A neutral Fe vacancy in FeIr6Pt (P4/mmm) (32-atom cell, from the pure elements) was studied in GGA-PBEsol, where its formation energy equals 2.47 eV.
Cl substituting for Se (site 3 of 7) in In2Ga6Se7S (P3m1) (1 in 21) was studied in r2SCAN+D3(BJ) (remark: doubtful), where its net spin magnetization integrated over the cell equals 0.250 Bohr magnetons and its largest single-site spin moment (m_max) equals 0.023 Bohr magnetons.
Within r2SCAN meta-GGA, a (0001) slab of hexagonal CrSi₂ (6.3 Å film) is found to have a surface energy of 2.01 J/m².
Within BEEF-vdW, the neutral Pd self-interstitial in NaLuPd₆O₈ (Pm3̄, cubic) (32-atom cell, from the pure elements) is found to have a formation energy of 3.73 eV.
rocksalt InSe (Fm3̄m, cubic) was studied in HSE06 hybrid DFT, where its N(E) within ~0.4 eV of E_F equals 0.398 states/eV per atom.
The (001) surface of FeCo3Ge (Cmcm) (4.0 Å film) was studied in PET-OMat-S (machine-learned potential), where its surface energy equals 1.75 J/m².
Within GGA-PBEsol, the (100) surface of Fe3Ir (Pmmn) (6.0 Å film) (remark: doubtful) is found to have a N(E) within ~0.2 eV of E_F of 1.334 states/eV per atom, a spin polarization near the Fermi level of 1.78 % and a largest single-site spin moment (m_max) of 2.162 Bohr magnetons.
The (100) surface of In2AlPSb2 (I-4m2) (8.8 Å film) was studied in vdW-DF3-opt2, where its CBM depth below vacuum equals 4.16 eV.
Within r2SCAN+rVV10, Rh-site Pt in HfIrRh₂ (P4/mmm, tetragonal) (1 in 16) is found to have a N(E) within ~0.4 eV of E_F of 0.758 states/eV per atom.
Fr₂AsOF₅ (I4mm, tetragonal) was studied in HISS, where its theoretical direct gap E_g,dir equals 6.206 eV.
A neutral H interstitial in Y3Rh2 (R-3) (30-atom cell, from the pure elements) was studied in GGA-PBEsol, where its formation energy equals -0.95 eV.
Bi4Si3O12 (I-43d) was studied in DFT-LDA (remark: doubtful: it includes the strain energy of another functional's geometry), where its formation energy per atom equals -2.35 eV atom⁻¹.
A neutral vacancy on the Zn sublattice (14-fold site) in Pd₄Zn₂GaSn (P4/mmm, tetragonal) (32-atom cell) was studied in r2SCAN meta-GGA, where its N(E) within ~0.4 eV of E_F equals 0.363 states/eV per atom.
O-site Br (site 4 of 4) in Ba₂VO₄ (P2₁/c, monoclinic) (1 in 16) was studied in r2SCAN meta-GGA (remark: doubtful), where its theoretical widest band gap in the vicinity of the Fermi level equals 2.721 eV.
Within WC, a (1 0 0) slab of Ca₂Cu₃O₅ (Cmmm, orthorhombic) (3.8 Å film) is found to have a N(E) within ~0.2 eV of E_F of 0.618 states/eV per atom.
Within r2SCAN meta-GGA, a (001) film of CaRhSn₂ (about 15 Å thick, with In for the outermost Sn) is found to have a vacuum work function of 4.03 eV.